Computed values

With r2SCAN+rVV10, we obtain for EtNH2 adsorbed on α-quartz SiO2(0001) with 9.7 geminal silanols per nm² (coverage 0.70 per nm², intact) a shortest hydrogen bond (O-H···N, from the surface's H to the acceptor) of 1.49 Å and a largest change in C-N bond length on adsorption of 0.011 Å.

Calculations on phenol adsorbed on TiN(111), with a full layer of NH in the places of the next N (associative (non-dissociative) adsorption at 1.08 nm⁻²) with r2SCAN+rVV10 (remark: an idealized termination) yield a shortest hydrogen bond (O-H···N, from the adsorbate's H to the acceptor) of 2.11 Å and a largest change in O-H bond length on adsorption of 0.018 Å.

With r2SCAN+rVV10, we obtain for SiMe3(NMe2) adsorbed on Ge(100)-(2×1), with one OH and one H on each dimer, and every OH on the same side of the row (associative (non-dissociative) adsorption at 0.78 nm⁻²) a shortest hydrogen bond (O-H···N, from the surface's H to the acceptor) of 1.67 Å, a largest change in Si-N bond length on adsorption of 0.034 Å, a largest change in Si-C bond length on adsorption of -0.016 Å and a largest change in C-N bond length on adsorption of 0.014 Å.

With r2SCAN+rVV10, we obtain for SiMe(OMe)3 adsorbed on hydroxylated α-Al2O3(0001), with 15.3 bridging OH per nm² (associative (non-dissociative) adsorption at 0.73 nm⁻²) a shortest hydrogen bond (O-H···O, from the surface's H to the acceptor) of 1.92 Å and a largest change in C-O bond length on adsorption of 0.014 Å.

Calculations on acetone adsorbed on 4H-SiC(0001), with one OH on each top Si atom (associative (non-dissociative) adsorption at 1.02 nm⁻²) with r2SCAN+rVV10 (remark: an idealized termination) yield a shortest hydrogen bond (O-H···O, from the surface's H to the acceptor) of 1.96 Å.

Calculations on XeF2 adsorbed on β-Si3N4(0001) with 6.0 F and 6.0 NH per nm² (coverage 0.67 per nm², intact) with r2SCAN+rVV10 (remark: at best metastable, as a reacted form is lower in r2SCAN+rVV10) yield a shortest hydrogen bond (N-H···F, from the surface's H to the acceptor) of 2.14 Å and a largest change in Xe-F bond length on adsorption of 0.034 Å.

With r2SCAN+rVV10, we obtain for HCl adsorption complex on hydroxylated wz-ZnO(10-10) (3.0 terminal OH/nm², 3.0 bridging OH/nm², 3.0 H2O/nm²) (associative (non-dissociative) adsorption at 0.75 nm⁻²) (remark: at best metastable, as a reacted form is lower in r2SCAN+rVV10) a shortest hydrogen bond (Cl-H···O, from the adsorbate's H to the acceptor) of 1.59 Å and a largest change in Cl-H bond length on adsorption of 0.066 Å.

Calculations on atomic F adsorbed on hydroxylated MgO(111), with 13.1 bridging OH per nm² (coverage of 1.09 nm⁻²) with r2SCAN+rVV10 (remark: a self-trapped state could be lower; the gap nearly closes, so it's sensitive to the cell and method; at best metastable, as a reacted form is lower in r2SCAN+rVV10) yield a shortest hydrogen bond (O-H···F, from the surface's H to the acceptor) of 1.62 Å.

With r2SCAN+rVV10, we obtain for HCl adsorbed on amorphous Ta2O5 with 4.7 OH per nm² (coverage 0.79 per nm², intact) (remark: one small patch, and a learned potential made the glass; the surface is metastable, as it has a lower form; at best metastable, as a reacted form is lower in r2SCAN+rVV10) a shortest hydrogen bond (Cl-H···O, from the adsorbate's H to the acceptor) of 1.77 Å and a largest change in Cl-H bond length on adsorption of 0.039 Å.

Calculations on HCl adsorbed on fluorinated anatase TiO2(101), with 5.2 terminal F and 5.2 bridging F per nm² (coverage 0.86 per nm², intact) with r2SCAN+rVV10 yield a shortest hydrogen bond (Cl-H···F, from the adsorbate's H to the acceptor) of 2.07 Å and a largest change in Cl-H bond length on adsorption of 0.006 Å.

Calculations on Ti(NMe2)4 adsorbed on Si(100)-(2×1), with one OH and one H on each dimer, and every OH on the same side of the row (associative (non-dissociative) adsorption at 0.85 nm⁻²) with r2SCAN+rVV10 yield a shortest hydrogen bond (O-H···N, from the surface's H to the acceptor) of 1.76 Å, a largest change in Ti-N bond length on adsorption of 0.043 Å and a largest change in C-N bond length on adsorption of 0.015 Å.

With r2SCAN+rVV10, we obtain for HNMe2 adsorbed on AlN(0001), with NH2 on three in four of the top Al atoms and NH3 on the rest (associative (non-dissociative) adsorption at 1.00 nm⁻²) (remark: the slab has an unscreened polarization field) a shortest hydrogen bond (N-H···N, from the surface's H to the acceptor) of 2.27 Å.